{"formula": "ScBN2", "sg": "P3m1", "case": "at 5 GPa", "xc": "PBEsol", "remark": "doubtful", "electron effective mass m* [mₑ]": 1.03}
{"formula": "ferroelectric LN", "xc": "PBE", "mh* (harmonic average over directions) [mₑ]": 2.049, "modulus of rigidity (Hill average) [GPa]": 55.19, "isotropic Young's modulus in the Voigt–Reuss–Hill (VRH) scheme [GPa]": 140.5, "C11 [GPa]": 182.7, "C12 [GPa]": 57.78, "C13 [GPa]": 58.72, "measured": "shear modulus = 68 GPa, Young's modulus = 170 GPa, C11 = 201.6 GPa (trigonal, single crystal, 293 K, ultrasonic), C12 = 55 GPa (single crystal, 298 K), C13 = 75 GPa (trigonal, single crystal, 293 K, ultrasonic)"}